Calculated properties

Ba2Ag7Zn2 [C2/m]
functional: DFT-r2SCAN
unscreened plasma energy of free electrons: 4.01 eV
least unscreened plasma energy over polarisations: 2.16 eV
lowest plasmon: 7.42 eV
plasmonic quality −ε1/ε2 at 633 nm: 1.4
sunlight absorbed by an opaque piece: 28 %
daylight through a 10 nm film: 46 %